DD-PBE0 on r2SCAN geometries run on extra Cu atom in OSG (SiCOH) with a methyl group on every Si, ε_F = E_g/2, referenced to the VBM (remark: not checked against measurements; the glass is a bond-switching model) finished: thermodynamically stable charge state = 1 e
DFT (r2SCAN) run on Al interstitial in a-ZrO2, ε_F = E_g/2, referenced to the VBM (remark: not checked against measurements; a learned potential made the glass) finished: thermodynamically stable charge state = 3 e